First-principles data

[r²SCAN-D4//ωB97X-D3(BJ)] the gas-phase dissociative ionization e⁻ + Ta(NtBu)Br3 → Ta(NtBu)Br2⁺ + Br + 2 e⁻ (remark: not checked against measurements): thermochemical threshold energy at 0 K = 11.82 eV
[PBE0-D3(BJ)//ωB97X-D3(BJ)] dissociative electron attachment to gas-phase BClBr yielding Br⁻ and BCl (remark: not checked against measurements): thermochemical threshold energy at 0 K = -0.25 eV
[CCSD(T)//ωB97X-D3(BJ)] the gas-phase dissociative electron attachment e⁻ + Te(NH2) → Te + NH2⁻ (remark: not checked against measurements): thermochemical threshold energy at 0 K = 1.44 eV
[PBE0-D3(BJ)//ωB97X-D3(BJ)] dissociative electron ionisation of an isolated CHF3 molecule giving neutral CF3, H⁺ and 2 outgoing electrons: thermochemical threshold energy at 0 K = 17.96 eV
[PBE0-D3(BJ)//ωB97X-D3(BJ)] gas-phase DEA channel SiH2(thf) + e⁻ → H⁻ + SiH(thf), thf: tetrahydrofuran (remark: not checked against measurements): thermochemical threshold energy at 0 K = 2.56 eV
[PBE0-D3(BJ)//ωB97X-D3(BJ)] gas-phase dissociative electron attachment e⁻ + AlMe2(SH) → AlMe2 + SH⁻ (remark: not checked against measurements): thermochemical threshold energy at 0 K = 1.90 eV
[PBE0-D3(BJ)//ωB97X-D3(BJ)] gas-phase DEA reaction e⁻ + AsBr → As⁻ + Br (remark: not checked against measurements): thermochemical threshold energy at 0 K = 1.95 eV
[CCSD(T)//ωB97X-D3(BJ)] reaction Sn(NH2)2(g) + e⁻ → Sn(NH2)(g) + NH2⁻(g) (remark: not checked against measurements): thermochemical threshold energy at 0 K = 2.51 eV
[PBE0-D3(BJ)//ωB97X-D3(BJ)] gas-phase dissociative electron attachment e⁻ + Si(tBu)Cl2 → SiCl2⁻ + tBu (remark: not checked against measurements): thermochemical threshold energy at 0 K = 0.44 eV
[B2GP-PLYP-D3(BJ)//ωB97X-D3(BJ)] gas-phase reaction e + MoF2(NH2) → NH2⁺ + MoF2 + 2e (remark: not checked against measurements): thermochemical threshold energy at 0 K = 14.86 eV
[PBE0-D3(BJ)//ωB97X-D3(BJ)] gas-phase dissociative ionization e⁻ + GeMe2Et → GeMe2⁺ + C2H5 + 2 e⁻ (remark: not checked against measurements): thermochemical threshold energy at 0 K = 9.67 eV
[CCSD(T)//ωB97X-D3(BJ)] electron-induced heterolytic dissociation FeI(CO) → FeI⁻ + CO⁺ in the gas phase (remark: not checked against measurements): thermochemical threshold energy at 0 K = 13.92 eV